Calculated properties

Within RPBE//rev-vdW-DF2, the reaction AlH(CH3)2Cl* + NiCl* → Al(CH3)2Cl* + NiHCl* on Al-terminated NiAl(100) (remark: a bond is so stretched that an adsorbate may be little more than its pieces; further bonds break past the saddle) is found to have an activation barrier from the separately adsorbed reactants of 0.68 eV.
Within r2SCAN+rVV10//rev-vdW-DF2, the reaction acac* + O* → CH3C(O)CHC(CH2)O* + OH* on Ir(100) (acac: acetylacetonate) (remark: the same calculation in rev-vdW-DF2 missed its lab check) is found to have an activation barrier from the separately adsorbed reactants of 0.94 eV.
the surface step MoOCl4* + H* → MoOCl3* + HCl* on the Si-terminated (112) surface of tetragonal MoSi2 with 7.3 pre-adsorbed H per nm² (1.24 nm² cell) was studied in RPBE//rev-vdW-DF2 (remark: the layer rearranges into a higher form than its reference, and a lower one may exist; the surface itself rearranges; the barrier may be too low, as DFT didn't follow the whole path; DFT didn't follow the whole path; further bonds break past the saddle), where its activation barrier from the separately adsorbed reactants equals 2.06 eV.
Within optB88-vdW//rev-vdW-DF2, Rh(CH2CHCH2)3* + H* → Rh(CH2CHCH2)2* + CH3CHCH2* on Rh(111) predosed to 5.1 H per nm² (1.57 nm² cell) (remark: the same calculation in rev-vdW-DF2 missed its lab check on clean surfaces' barriers; a lower path, on which other bonds change too, may exist; the path may rise further; only an estimate, as no saddle converged) is found to have an activation barrier from the separately adsorbed reactants of 0.43 eV.
Within RPBE//rev-vdW-DF2, the reaction Ru(acac)2(CO)2* + O* → Ru(acac)(CO)2* + CH3C(O)2CHC(CH3)O* on Ru(10-11) (acac: acetylacetonate) (remark: the saddle is only one stage's, and another may be higher; the barrier may be far too high, as the path may not begin at the reactant's lowest pose; DFT didn't follow the whole path) is found to have an activation barrier from the separately adsorbed reactants of 1.60 eV.
Within optB88-vdW//rev-vdW-DF2, the reaction H2O* + O* → 2 OH* on Al/Cu-terminated η2-CuAl(001) (axes b < c < a) (remark: the same calculation in rev-vdW-DF2 missed its lab check) is found to have an activation barrier from the separately adsorbed reactants of 0.20 eV.
the reaction MoO2(acac)2* + O* → MoO2(CH3C(O)CC(CH3)O)(acac)* + OH* on Mo(110) precovered with 9.1 O per nm² (1.75 nm² cell, acac: acetylacetonate) was studied in r2SCAN+rVV10//rev-vdW-DF2 (remark: the same calculation in rev-vdW-DF2 missed its lab check on clean surfaces' barriers), where its activation barrier from the separately adsorbed reactants equals 1.70 eV.
Within r2SCAN+rVV10//rev-vdW-DF2, the reaction Zr(C2H5)Br3* + H* → ZrBr3* + C2H6* on Al-terminated D023-ZrAl3(110) (remark: the same calculation in rev-vdW-DF2 missed its lab check) is found to have an activation barrier from the separately adsorbed reactants of 0.82 eV.
Within RPBE//rev-vdW-DF2, the reaction NiH(tmeda)Cl* + H* → Ni(tmeda)Cl* + H2* on Al-terminated Ni2Al3(10-11) (tmeda: tetramethylethylenediamine) is found to have an activation barrier from the separately adsorbed reactants of 1.47 eV.